Er₂Zr₂O₇ in C2/m | HSE06 | highest spin moment of any atom: 2.955 μB
B1 CaO | DD-RSH-CAM | median photon energy of the optical transitions: 12.78 eV
Ba2PbMoO6 in C2/m | SevenNet-0 (machine-learned potential) | lowest zone-center optical phonon frequency (negative if imaginary): 58.55 cm-1
Ga3AlPAs3 in P3m1, +2% biaxial strain in the (10-10) plane, other dimensions held | r²SCAN+D3(BJ) | directionally averaged hole effective mass (harmonic mean): 0.186 m0
Na4Li4HfTiO8 in P-1 | r²SCAN (remark: doubtful) | me*: 2.28 m0
EuAuZn2Ge in I4mm | r²SCAN | lowest zone-center optical phonon frequency (negative if imaginary): 65.06 cm-1
InB₂NAs₂ in P3m1 | PET-OMat-S (machine-learned potential) (remark: without LO-TO splitting) | highest phonon wavenumber at q = 0 (without LO–TO splitting): 937 cm-1
FeB-type MnB in Pnma, [010] axis strained by +1.5%, remaining dimensions unchanged | PBEsol+DMFT | calculated band gap Eg: 0.00 eV; vs measured: unstrained MnB (Pnma): band gap 0 eV (a metal, no gap)
ScPd₅Sb in P4/mmm | MS-PBEl | DOS within ~0.2 eV of EF: 0.198 states/eV per atom
MgSn₃N in Pm-3m | LDA | DOS within ~0.2 eV of EF: 0.885 states/eV per atom
Ta₃Pb in I-42m, -4.5% equibiaxial strain in (110) | GGA-PBEsol | DOS within ~0.4 eV of EF: 0.700 states/eV per atom | strain energy Es: 48.38 meV/atom | average in-plane stress (tensile positive): -6.831 GPa
CsMg₂Cd₂As₃ in Pmmm | rSCAN (remark: doubtful: it includes the strain energy of another functional's geometry) | relative total energy (P-4m2 phase taken as zero): -0.90 meV/atom